DFT results

CaPt2Al9 in P6/mmm, +2% biaxial strain in the (0001) plane | PBE | strain normal to the (0001) plane: -2.884 %
WMoSe<sub>4</sub> in P-6m2 | LDA | bulk modulus: 55 GPa
hexagonal diamond Sn in P63/mmc | PBEsol | mean distance to the nearest neighbour: 2.825 Å | lattice constant a: 4.608 Å | lattice constant c: 7.574 Å | mean distance from the Sn site to its 4 nearest neighbours: 2.828 Å
InBa<sub>2</sub>NbO<sub>6</sub> in P4/mmm | LDA (remark: doubtful: the gap is so narrow that the bands may be crossed or inverted) | calculated band gap: 0.11 eV